Calculated properties

formula	case	theory	remark	result
bare TiN(100) slab	reaction ZnEt2 → ZnEt* + Et* (ZnEt2 = diethylzinc) at a full inhibitor layer of butanethiol (bound by BuSH → C4H9S* + ½ H2; 5.6 per nm²), less one molecule per cell,, 1.78 nm² cell, gas at 10 Pa	transition-state theory on rev-vdW-DF2//r²SCAN+rVV10	not checked against measurements; from a constrained structure, not a true saddle; other bonds change too; the inhibitors move aside, over an unknown barrier; the product can fall back, so it assumes a further step that takes 1 s; the reference layer relaxed to a lower form; the top may be a constrained point on the way into the layer; with estimated vibrations	log10 of the net rate per site in s⁻¹ at 150 °C, ignoring competing reactions -14.9; log10 of the net rate per site in s⁻¹ at 250 °C, ignoring competing reactions -14.6; log10 of the net rate per site in s⁻¹ at 350 °C, ignoring competing reactions -14.4
clean Cu(111)	reaction [C2H5O]* + HfCl4 → Cl* + [C2H5O]HfCl3 at a full inhibitor layer of ethanol (bound by EtOH → C2H5O* + ½ H2; 4.7 per nm²), 1.48 nm² cell, gas at 10 Pa	transition-state theory on r²SCAN+rVV10	not checked against measurements; a lower path may exist; from a constrained structure, not a true saddle; the top may be a constrained point on the way into the layer; with estimated vibrations	log10 of the net rate per site in s⁻¹ at 150 °C, ignoring competing reactions -0.2; log10 of the net rate per site in s⁻¹ at 250 °C, ignoring competing reactions -0.1; log10 of the net rate per site in s⁻¹ at 350 °C, ignoring competing reactions -0.1
clean W(110)	reaction MoOF4 → MoOF3* + F* at a full inhibitor layer of butanethiol (bound by BuSH → C4H9S* + ½ H2; 6.1 per nm²), 1.48 nm² cell, gas at 10 Pa	transition-state theory on rev-vdW-DF2//r²SCAN+rVV10	not checked against measurements; from a constrained structure, not a true saddle; the adsorbed precursor is ionized, so this holds only at about one per cell; the top may be a constrained point on the way into the layer; with estimated vibrations	log10 of the net rate per site in s⁻¹ at 250 °C, ignoring competing reactions -11.0; log10 of the net rate per site in s⁻¹ at 400 °C, ignoring competing reactions -8.6; log10 of the net rate per site in s⁻¹ at 550 °C, ignoring competing reactions -6.9
methylated a-SiO2 slab modeling SiOCH, bearing 2.8 Si-CH3 groups and 1.4 OH groups per nm²	reaction C2H3O2* + HCl → AcOH + Cl* at a full inhibitor layer of acetic acid (bound by AcOH + OH* → C2H3O2* + H2O; 0.7 per nm²), 1.45 nm² cell, gas at 10 Pa	transition-state theory on ωB97M-V//r²SCAN+rVV10	r2SCAN+rVV10 missed its lab check on layers' densities and losses; a higher saddle may lie on the way; one patch of a glass that a learned potential made; the saddle covers only part of the step; the slab may have a lower form	log10 of the net rate per site in s⁻¹ at 150 °C, ignoring competing reactions -5.6; log10 of the net rate per site in s⁻¹ at 250 °C, ignoring competing reactions -4.5; log10 of the net rate per site in s⁻¹ at 350 °C, ignoring competing reactions -3.7; log10 of the net rate per site in s⁻¹ at 450 °C, ignoring competing reactions -3.1
clean Ru(0001)	reaction [C2H3O2]* + HfCp2Me2 → Me* + [C2H3O2]Hf(C5H5)2Me* (HfCp2Me2 = bis(cyclopentadienyl)dimethylhafnium) at a full inhibitor layer of acetic acid (bound by AcOH → C2H3O2* + ½ H2; 7.6 per nm²), less one molecule per cell,, 1.57 nm² cell, gas at 10 Pa	transition-state theory on r²SCAN+rVV10	not checked against measurements; a product has no bond to the surface, and might desorb; an unconfirmed saddle; with estimated vibrations	log10 of the net rate per site in s⁻¹ at 150 °C, ignoring competing reactions -19.3; log10 of the net rate per site in s⁻¹ at 250 °C, ignoring competing reactions -16.3; log10 of the net rate per site in s⁻¹ at 350 °C, ignoring competing reactions -14.2
amorphous HfO2 with 6.7 OH/nm² after Mo(cht)(CO)3 → Mo(cht)(CO)2* + CO	reaction Mo(cht)(CO)2* + H2 → Mo(cht)(CO)2(H2) (which leaves the surface), 1.19 nm² cell, gas at 10 Pa	transition-state theory on ωB97M-V//r²SCAN+rVV10	not checked against measurements; a higher saddle may lie on the way; one patch of a glass that a learned potential made; the precursor's own reaction is doubtful; the reference surface relaxed to a lower form; the surface rearranged as it relaxed	log10 of the net rate per site in s⁻¹ at 150 °C, ignoring competing reactions -5.3; log10 of the net rate per site in s⁻¹ at 250 °C, ignoring competing reactions -3.5; log10 of the net rate per site in s⁻¹ at 350 °C, ignoring competing reactions -2.3; log10 of the net rate per site in s⁻¹ at 450 °C, ignoring competing reactions -1.5
a-Al2O3 (7.2 OH/nm²)	reaction SiH3Cl → SiH3* + Cl* (with one of the surface's OH pulled off it and onto the Si in the product's settled form, so that the unit has no bond to the surface), 1.11 nm² cell, gas at 10 Pa	transition-state theory on r²SCAN+rVV10	this method missed its lab check on sticking probabilities; a lower path may exist; a product has no bond to the surface, and might desorb; includes a surface proton's move; one patch of a glass that a learned potential made; the product can fall back, so it assumes a further step that takes 1 s; the slab has a lower form; with estimated vibrations	log10 of the net rate per site in s⁻¹ at 150 °C, ignoring competing reactions -3.9; log10 of the net rate per site in s⁻¹ at 250 °C, ignoring competing reactions -4.0; log10 of the net rate per site in s⁻¹ at 350 °C, ignoring competing reactions -5.5; log10 of the net rate per site in s⁻¹ at 450 °C, ignoring competing reactions -6.6
clean Mo(110)	reaction [C4H9S]* + MoO2(acac)2 → acac* + [C4H9S]MoO2(acac) (MoO2(acac)2 = bis(acetylacetonato)dioxomolybdenum) at a full inhibitor layer of butanethiol (bound by BuSH → C4H9S* + ½ H2; 5.9 per nm²), less one molecule per cell,, 1.54 nm² cell, gas at 10 Pa	transition-state theory on r²SCAN+rVV10	not checked against measurements; from a constrained structure, not a true saddle; the separated products may be too high; the top may be a constrained point on the way into the layer; with estimated vibrations	log10 of the net rate per site in s⁻¹ at 150 °C, ignoring competing reactions -29.1; log10 of the net rate per site in s⁻¹ at 250 °C, ignoring competing reactions -24.1; log10 of the net rate per site in s⁻¹ at 350 °C, ignoring competing reactions -20.6